First-principles data

Compound, Symmetry, System, Theory, Remark, Result
zircon (ZrSiO4), -, "F-for-O substitution adjacent to an O-site vacancy (F_O–V_O), charge -2, spin 1/2, about Cs symmetry, nucleus: Zr with 7 O at 2.23 to 2.79 Å and 1 Si at 2.52 Å, with the most spin", DFT-HSE06, not checked against measurements, ⁹¹Zr quadrupole coupling constant CQ 14.4 MHz; ηQ 0.61
ordered Hf0.5Zr0.5O2, Pc, "Ag-for-Hf substitution (Ag_Hf), polar orthorhombic phase, Hf and Zr in alternate (001) planes, charge 0, spin 1/2, about C1 symmetry, nucleus: Zr with 7 O at 2.02 to 2.27 Å, 2.1 Å from the atom with the most spin", DFT-HSE06, "not checked against measurements; the sign means little, as η is near 1", ⁹¹Zr quadrupole coupling constant CQ -29.1 MHz; ηQ 0.90
m-zirconium(IV) oxide, -, "S-for-O substitution (S_O), charge +1, spin 1/2, on the O site with 3 Zr at a mean 2.09 Å, about C1 symmetry, nucleus: Zr with 6 O at 2.07 to 2.20 Å and 1 S at 2.47 Å, 2.47 Å from the atom with the most spin", DFT-HSE06, this charge is never the stable one, ⁹¹Zr quadrupole coupling constant CQ 26.7 MHz; ηQ 0.49; spin-up minus spin-down electron count in the atom's Voronoi cell -0.001 electrons; net s-electron spin within the atom's projector augmented-wave sphere -0.001 electrons; net p-electron spin within the atom's projector augmented-wave sphere -0.001 electrons; d-orbital spin population in the atom's PAW sphere -0.003 electrons
monoclinic hafnium(IV) oxide, -, "Ti-for-Hf substitution adjacent to a Zr-for-Hf substitution (Ti_Hf–Zr_Hf), charge -1, spin 1/2, about C1 symmetry, nucleus: Zr with 7 O at 2.03 to 2.29 Å, part of the defect, 3.85 Å from the atom with the most spin", PBEsol on HSE06 geometries, not checked against measurements, ⁹¹Zr quadrupole coupling constant CQ -29.1 MHz